{"formula": "Cs3KRb2S6", "sg": "#44", "xc": "DFT (PBEsol)", "enthalpy of formation [eV per atom]": -0.96}
{"formula": "Ca3YZr2N6", "sg": "#12", "xc": "DFT-LDA", "remark": "doubtful: it includes the strain energy of another functional's geometry", "enthalpy of formation [eV per atom]": -1.98}
{"formula": "Ag2Cu7", "sg": "#139", "xc": "DFT (PBEsol)", "enthalpy of formation [eV per atom]": 0.05}
{"formula": "Mg6AuGa", "sg": "#139", "xc": "AM05", "remark": "doubtful: it includes the strain energy of another functional's geometry", "enthalpy of formation [eV per atom]": -0.17}
{"formula": "Ca2AuGa", "sg": "#225", "xc": "MACE-MPA-0 (machine-learned potential)", "enthalpy of formation [eV per atom]": -0.59}
{"formula": "In4TeS3", "sg": "#6", "xc": "DFT (PBEsol)", "enthalpy of formation [eV per atom]": -0.43}
{"formula": "LaRhPdGa2", "sg": "#129", "xc": "DFT-LDA", "remark": "doubtful: it includes the strain energy of another functional's geometry", "enthalpy of formation [eV per atom]": -0.83}
{"formula": "TaIr2", "sg": "#141", "xc": "DFT (PBEsol)", "enthalpy of formation [eV per atom]": -0.65}
{"formula": "Na2Li2PbSb2", "sg": "#166", "xc": "PBEsol+D3(BJ)", "remark": "doubtful: it includes the strain energy of another functional's geometry", "enthalpy of formation [eV per atom]": -0.42}
{"formula": "CoCuSn3", "sg": "#186", "xc": "MS-PBEl", "remark": "doubtful: it includes the strain energy of another functional's geometry", "enthalpy of formation [eV per atom]": -0.07}
{"formula": "Sc4Nb4BiAs3", "sg": "#38", "xc": "DFT (PBEsol)", "enthalpy of formation [eV per atom]": -0.76}
{"formula": "Y3LuS4Te2", "sg": "#5", "xc": "DFT (PBEsol)", "remark": "doubtful: it relaxed to a cell whose proportions differ from the given one's by over 8%", "enthalpy of formation [eV per atom]": -1.87}
{"formula": "Ca2CuAl3", "sg": "#194", "xc": "SevenNet-l3i5 (machine-learned potential)", "enthalpy of formation [eV per atom]": -0.33}
{"formula": "NbNi3", "sg": "#194", "xc": "DFT-LDA", "remark": "doubtful: it includes the strain energy of another functional's geometry", "enthalpy of formation [eV per atom]": -0.32, "measured": "NbNi3 (δ): formation enthalpy -130 kJ/mol"}
{"formula": "zinc-blende mercury selenide", "sg": "#216", "xc": "PET-OMat-S (machine-learned potential)", "enthalpy of formation [eV per atom]": -0.19, "measured": "formation enthalpy -57.011 kJ/mol (α, 298 K)"}
{"formula": "YCuMnTe3", "sg": "#63", "case": "ultrathin sheet, 1L", "xc": "HSE06 hybrid DFT", "remark": "doubtful: it includes the strain energy of another functional's geometry", "enthalpy of formation [eV per atom]": -0.92}
{"formula": "Ni8Cu3", "sg": "C2/m", "xc": "r2SCAN meta-GGA", "enthalpy of formation [eV per atom]": 0.05}
{"formula": "Cs3NaLa2Ru2O12", "sg": "#115", "xc": "SevenNet-l3i5 (machine-learned potential)", "enthalpy of formation [eV per atom]": -1.60}
{"formula": "CdSiN2", "sg": "Pna21", "xc": "SevenNet-0 (machine-learned potential)", "enthalpy of formation [eV per atom]": -0.58}
{"formula": "Ra2LuSbO6", "sg": "#225", "xc": "DFT (PBEsol)", "enthalpy of formation [eV per atom]": -2.69}
{"formula": "Ti3Mo3Ge2Si", "sg": "#189", "xc": "optPBE-vdW", "remark": "doubtful: it includes the strain energy of another functional's geometry", "enthalpy of formation [eV per atom]": -0.47}
{"formula": "Ta2Ir5RuSi4", "sg": "#139", "xc": "MACE-MPA-0 (machine-learned potential)", "enthalpy of formation [eV per atom]": -0.60}
{"formula": "RbGeVCl6", "sg": "#149", "xc": "MACE-MPA-0+D3(BJ) (machine-learned potential)", "enthalpy of formation [eV per atom]": -1.46}
{"formula": "Cd2Ge2PSb3", "sg": "#5", "xc": "DFT (PBEsol)", "enthalpy of formation [eV per atom]": 0.04}